Formula, Symmetry, Case, Method, Remark, Result
rutile titanium(IV) oxide, -, Cr interstitial, hybrid DFT (HSE06), -, "nearest-neighbour Cr–O distance, charge state +6 1.61 angstrom; nearest-neighbour Cr–O distance, charge state +4 1.79 angstrom; nearest-neighbour Cr–O distance, charge state +3 1.87 angstrom; nearest-neighbour Cr–O distance, charge state +1 1.89 angstrom; nearest-neighbour Cr–O distance, charge state 0 1.89 angstrom"
periclase (magnesium monoxide), -, Cr interstitial, hybrid DFT (HSE06), -, "nearest-neighbour Cr–O distance, charge state +2 1.91 angstrom; nearest-neighbour Cr–O distance, charge state +1 1.90 angstrom; nearest-neighbour Cr–O distance, charge state 0 1.87 angstrom"
HfZrO4, Cmmm, Cr on Hf's site, hybrid DFT (HSE06), -, "nearest-neighbour Cr–O distance, charge state +2 1.65 angstrom; magnitude of the Cr displacement from its lattice site for defect charge +2 0.26 angstrom; nearest-neighbour Cr–O distance, charge state +1 1.65 angstrom; magnitude of the Cr displacement from its lattice site for defect charge +1 0.22 angstrom; nearest-neighbour Cr–O distance, charge state 0 1.92 angstrom; magnitude of the Cr displacement from its lattice site for defect charge 0 0.01 angstrom"
C-type scandium sesquioxide, -, Cr interstitial, DFT (r2SCAN), -, "nearest-neighbour Cr–O distance, charge state +5 1.78 angstrom; nearest-neighbour Cr–O distance, charge state +4 1.88 angstrom; nearest-neighbour Cr–O distance, charge state +3 1.99 angstrom; nearest-neighbour Cr–O distance, charge state +2 2.04 angstrom; nearest-neighbour Cr–O distance, charge state +1 2.10 angstrom; nearest-neighbour Cr–O distance, charge state 0 2.13 angstrom"
trigonal lithium metaniobate, -, Cr-for-Li substitution, DFT (r2SCAN), -, "nearest-neighbour Cr–O distance, charge state +2 1.98 angstrom; magnitude of the Cr displacement from its lattice site for defect charge +2 0.18 angstrom"
wurtzite zinc monoxide, "P6₃mc, #186", Cr interstitial, DFT (r2SCAN), -, "nearest-neighbour Cr–O distance, charge state +3 1.92 angstrom"
polar orthorhombic zirconium(IV) oxide, -, Cr-for-Zr substitution, hybrid DFT (HSE06), -, "nearest-neighbour Cr–O distance, charge state +2 1.58 angstrom; magnitude of the Cr displacement from its lattice site for defect charge +2 0.24 angstrom; nearest-neighbour Cr–O distance, charge state +1 1.59 angstrom; magnitude of the Cr displacement from its lattice site for defect charge +1 0.33 angstrom; nearest-neighbour Cr–O distance, charge state 0 1.78 angstrom; magnitude of the Cr displacement from its lattice site for defect charge 0 0.26 angstrom"
tetragonal barium metatitanate, -, Cr-for-Ti substitution, DFT (r2SCAN), the perfect host is probably unstable at 0 K, "nearest-neighbour Cr–O distance, charge state +2 1.67 angstrom; magnitude of the Cr displacement from its lattice site for defect charge +2 0.13 angstrom; nearest-neighbour Cr–O distance, charge state +1 1.77 angstrom; magnitude of the Cr displacement from its lattice site for defect charge +1 0.12 angstrom; nearest-neighbour Cr–O distance, charge state 0 1.78 angstrom; magnitude of the Cr displacement from its lattice site for defect charge 0 0.02 angstrom"